With DFT-r2SCAN, we obtain for tetragonal RuLaSbO [P4/nmm] an interband contribution to ε2 at 0.5 eV of 4.9, an interband contribution to ε2 at 0.75 eV of 5.7, an interband contribution to ε2 at 1 eV of 5.4, an interband contribution to ε2 at 1.25 eV of 5.7, an interband contribution to ε2 at 1.5 eV of 7.5 and an interband contribution to ε2 at 2 eV of 18. Calculations on orthorhombic TaHfC [Pnma] with DFT-r2SCAN yield an interband contribution to ε2 at 3 eV of 13 and an interband contribution to ε2 at 5 eV of 10. With DFT-r2SCAN, we obtain for Ti4Mn3Al [P4/mmm] an interband contribution to ε2 at 3 eV of 24 and an interband contribution to ε2 at 5 eV of 8.3. With DFT-r2SCAN, we obtain for tetragonal Al2PdNi [P4/mmm] an interband contribution to ε2 at 0.5 eV of 5.6, an interband contribution to ε2 at 0.75 eV of 2.3, an interband contribution to ε2 at 1 eV of 1.3, an interband contribution to ε2 at 1.25 eV of 1.1, an interband contribution to ε2 at 1.5 eV of 1.9 and an interband contribution to ε2 at 2 eV of 3.9. Calculations on tetragonal Sr4SbAs2 [I-42d] with r2SCAN+rVV10 yield an interband contribution to ε2 at 0.5 eV of 27, an interband contribution to ε2 at 0.75 eV of 8.2, an interband contribution to ε2 at 1 eV of 7.7, an interband contribution to ε2 at 1.25 eV of 3.1, an interband contribution to ε2 at 1.5 eV of 1.2 and an interband contribution to ε2 at 2 eV of 0.17. With r2SCAN+rVV10, we obtain for MgGaBi2 [P4/mmm] an interband contribution to ε2 at 0.5 eV of 79, an interband contribution to ε2 at 0.75 eV of 39, an interband contribution to ε2 at 1 eV of 23, an interband contribution to ε2 at 1.25 eV of 21, an interband contribution to ε2 at 1.5 eV of 26 and an interband contribution to ε2 at 2 eV of 20. Calculations on tetragonal BiPdTi [I4/mmm] with DFT-r2SCAN yield an interband contribution to ε2 at 0.5 eV of 60, an interband contribution to ε2 at 0.75 eV of 33, an interband contribution to ε2 at 1 eV of 28, an interband contribution to ε2 at 1.25 eV of 23, an interband contribution to ε2 at 1.5 eV of 15 and an interband contribution to ε2 at 2 eV of 15. With DFT-r2SCAN, we obtain for fluorite-type LuH2 [Fm-3m] an interband contribution to ε2 at 3 eV of 7.7 and an interband contribution to ε2 at 5 eV of 5.4. Calculations on tetragonal Al2FeMn [I4/mmm] with DFT-r2SCAN yield an interband contribution to ε2 at 3 eV of 16 and an interband contribution to ε2 at 5 eV of 12. Calculations on IrPdGe2 [Pmn21] with DFT-r2SCAN yield an interband contribution to ε2 at 0.5 eV of 6.3, an interband contribution to ε2 at 0.75 eV of 9.8, an interband contribution to ε2 at 1 eV of 17, an interband contribution to ε2 at 1.25 eV of 21, an interband contribution to ε2 at 1.5 eV of 24 and an interband contribution to ε2 at 2 eV of 18. With r2SCAN+rVV10, we obtain for monoclinic Bi4Zn2Ca3 [C2/m] an interband contribution to ε2 at 0.5 eV of 9.0, an interband contribution to ε2 at 0.75 eV of 6.2, an interband contribution to ε2 at 1 eV of 6.1, an interband contribution to ε2 at 1.25 eV of 6.0, an interband contribution to ε2 at 1.5 eV of 7.4 and an interband contribution to ε2 at 2 eV of 15. With DFT-r2SCAN, we obtain for orthorhombic BiZnMg14 [Amm2] an interband contribution to ε2 at 0.5 eV of 182, an interband contribution to ε2 at 0.75 eV of 117, an interband contribution to ε2 at 1 eV of 83, an interband contribution to ε2 at 1.25 eV of 50, an interband contribution to ε2 at 1.5 eV of 30 and an interband contribution to ε2 at 2 eV of 15. Calculations on orthorhombic Pd2RhY6 [Immm] with DFT-r2SCAN yield an interband contribution to ε2 at 0.5 eV of 68, an interband contribution to ε2 at 0.75 eV of 44, an interband contribution to ε2 at 1 eV of 30, an interband contribution to ε2 at 1.25 eV of 27, an interband contribution to ε2 at 1.5 eV of 27 and an interband contribution to ε2 at 2 eV of 20. With DFT-r2SCAN, we obtain for tetragonal Ni3MgY2Ge4 [P-4m2] an interband contribution to ε2 at 3 eV of 11 and an interband contribution to ε2 at 5 eV of 11. Calculations on rhombohedral Cu2RhSr [R-3m] with DFT-r2SCAN yield an interband contribution to ε2 at 3 eV of 9.1 and an interband contribution to ε2 at 5 eV of 4.2. Calculations on orthorhombic Ir4Hf3Sc [Pmmm] with DFT-r2SCAN yield an interband contribution to ε2 at 3 eV of 14 and an interband contribution to ε2 at 5 eV of 15. Calculations on monoclinic Ga4Rh2Mg3 [C2/m] with DFT-r2SCAN yield an interband contribution to ε2 at 3 eV of 12 and an interband contribution to ε2 at 5 eV of 8.1. Calculations on LaCuAu11 [C2/m] with DFT-r2SCAN yield an interband contribution to ε2 at 3 eV of 9.0 and an interband contribution to ε2 at 5 eV of 5.4. With DFT-r2SCAN, we obtain for ZnGa4Sn [P6/mmm] an interband contribution to ε2 at 3 eV of 6.5 and an interband contribution to ε2 at 5 eV of 1.5. Calculations on LaZn3 [Cmcm] with DFT-r2SCAN yield an interband contribution to ε2 at 0.5 eV of 59, an interband contribution to ε2 at 0.75 eV of 45, an interband contribution to ε2 at 1 eV of 42, an interband contribution to ε2 at 1.25 eV of 31, an interband contribution to ε2 at 1.5 eV of 28 and an interband contribution to ε2 at 2 eV of 28. Calculations on SrTiRhP2 [I-4m2] with DFT-r2SCAN yield an interband contribution to ε2 at 3 eV of 11 and an interband contribution to ε2 at 5 eV of 7.3. With DFT-r2SCAN, we obtain for tetragonal Zn4La3Sr [P4/mmm] an interband contribution to ε2 at 3 eV of 6.4 and an interband contribution to ε2 at 5 eV of 4.8. With r2SCAN+rVV10, we obtain for monoclinic Pd2Ba2Sb [C2/c] an interband contribution to ε2 at 3 eV of 10 and an interband contribution to ε2 at 5 eV of 6.5. With DFT-r2SCAN, we obtain for tetragonal RhRuNi2 [I-4m2] an interband contribution to ε2 at 3 eV of 17 and an interband contribution to ε2 at 5 eV of 5.8. Calculations on orthorhombic GaCuPtPd [Pmmm] with DFT-r2SCAN yield an interband contribution to ε2 at 0.5 eV of 29, an interband contribution to ε2 at 0.75 eV of 61, an interband contribution to ε2 at 1 eV of 64, an interband contribution to ε2 at 1.25 eV of 38, an interband contribution to ε2 at 1.5 eV of 28 and an interband contribution to ε2 at 2 eV of 21. Calculations on rhombohedral IrMgSr2 [R3m] with r2SCAN+rVV10 yield an interband contribution to ε2 at 0.5 eV of 14, an interband contribution to ε2 at 0.75 eV of 24, an interband contribution to ε2 at 1 eV of 21, an interband contribution to ε2 at 1.25 eV of 16, an interband contribution to ε2 at 1.5 eV of 14 and an interband contribution to ε2 at 2 eV of 12. With DFT-r2SCAN, we obtain for LaPdCuAl5 [Imm2] an interband contribution to ε2 at 3 eV of 16 and an interband contribution to ε2 at 5 eV of 7.4. Calculations on tetragonal Au2Sc4O [I4/mmm] with DFT-r2SCAN yield an interband contribution to ε2 at 0.5 eV of 21, an interband contribution to ε2 at 0.75 eV of 11, an interband contribution to ε2 at 1 eV of 19, an interband contribution to ε2 at 1.25 eV of 36, an interband contribution to ε2 at 1.5 eV of 18 and an interband contribution to ε2 at 2 eV of 13. Calculations on hexagonal BiPd6Sb2 [P-62m] with DFT-r2SCAN yield an interband contribution to ε2 at 3 eV of 11 and an interband contribution to ε2 at 5 eV of 8.0. With r2SCAN+rVV10, we obtain for tetragonal TiGeTe [P4/nmm] an interband contribution to ε2 at 3 eV of 17 and an interband contribution to ε2 at 5 eV of 9.4. With DFT-r2SCAN, we obtain for orthorhombic AlAg5 [Pmmn] an interband contribution to ε2 at 3 eV of 5.5 and an interband contribution to ε2 at 5 eV of 3.6. With DFT-r2SCAN, we obtain for tetragonal Sn3Pt4ZrSr2 [P-4m2] an interband contribution to ε2 at 0.5 eV of 67, an interband contribution to ε2 at 0.75 eV of 32, an interband contribution to ε2 at 1 eV of 31, an interband contribution to ε2 at 1.25 eV of 23, an interband contribution to ε2 at 1.5 eV of 24 and an interband contribution to ε2 at 2 eV of 9.9.